First-principles data

Ga$_8$O$_{11}$ (space group #12)
functional: r2SCAN
volume: 10.9 Å³ per atom

Ba$_3$Al$_2$Ge$_3$ (space group #63)
functional: r2SCAN
net magnetic moment: 0.00 μB per atom